Crystal, Symmetry, Case, Functional, Remark, Result
orthorhombic silver tetrathioarsenate, Pmn21, "tungsten dopant on a silver site (W_Ag) (site 2 of 2), sublattice concentration 1/12", hybrid DFT (HSE06), -, substitution energy 0.4 eV
orthorhombic In3AlAs3Sb, Pmm2, "neutral vacant indium site (Va_In) (next to 3 As and 1 Sb), 32-atom supercell, referenced to the pure elements", BEEF-vdW, doubtful: it includes the strain energy of another functional's geometry, formation energy 2.3 eV
InGaBi2, C2/m, "(110) surface, 4.3 Å film", HSE12s, -, density of states within about 0.2 eV of the Fermi level 0.227 states/eV per atom
post-perovskite MgGeO3, Cmcm, "In substituting for Ge, 16.7% In", DFT (r2SCAN), -, lattice constant a 2.870 Å; lattice constant b 9.417 Å; lattice constant c 7.038 Å; mean distance from the doped site to its 6 nearest neighbours 2.124 Å; change in volume per atom 4.539 %
tetragonal KScTe4, P4/nbm, -, PET-OMat-S (machine-learned potential), -, formation energy -0.8 eV/atom
tetragonal niobyl arsenate, P4/n, -, hybrid DFT (HSE06), -, calculated band gap 5.2 eV
orthorhombic Co2Ge3Sn, Aem2, -, PET-OMat-S (machine-learned potential), -, volume 16 Å³/atom
orthorhombic In2Al2NP3, Pmm2, "neutral vacant aluminum site (Va_Al), 32-atom host supercell", DFT (PBEsol), -, largest spin moment on one atom 0.093 μB
orthorhombic VWMo2Si8, Cmm2, "(010) facet, thickness t = 3.9 Å", MGGAC, -, work function 4.7 eV
Hf4Se3STe4, Cm, -, r2SCAN+D3(BJ), -, energy of mixing from HfSTe and HfSeTe in the P2/m structure 0.927 meV/atom
monoclinic Ta2Mo2C3, C2/m, "(010) facet, thickness t = 6.2 Å", DFT (r2SCAN), -, surface energy 3.4 J/m2
K3YB2O6, Pnnm, "Cl substituting for O (site 2 of 2), 1 in 24", DFT (LDA), doubtful: it includes the strain energy of another functional's geometry, substitution energy 4.9 eV